Within HSE06, the neutral point defect V_Fe in NbFeB4 (space group P6/mmm) (24-atom cell, from the pure elements) (remark: doubtful: it includes the strain energy of another functional's geometry) is found to have a formation energy of -1.07 eV. Within GGA-PBEsol, the (010) surface plane of La2NiSn4 (space group Amm2) (9.0 Å film) is found to have a mean distance to the nearest neighbour of 2.774 Å, a distance between the film's outermost nuclei of 7.328 Å and a shortest distance between two atoms of 2.422 Å. The (010) surface plane of Mg2Rh (space group Cmcm) (13.6 Å film) was studied in HISS, where its calculated band gap equals 0.00 eV. The (110) surface plane of GaAl2P3 (space group C2221) (5.2 Å film) was studied in HISS, where its calculated band gap equals 2.67 eV. Within r²SCAN, the neutral point defect Ge_Sn (4-fold site) in Sn3Ge2SiN8 (space group Cm) (28-atom cell, from the pure elements) is found to have a formation energy of -0.19 eV. The (001) surface plane of Ca2RhN2 (space group I4/mmm) (6.1 Å film) was studied in GGA-PBEsol, where its work function equals 2.58 eV. Within v2-sregTM, the (110) surface plane of MgHf2S4 (space group C2/m) (10.2 Å film) is found to have a work function of 4.13 eV. Within r²SCAN, RuNiAl2 (space group P4/mmm) is found to have a density of states within about 0.4 eV of the Fermi level of 0.246 states/eV per atom.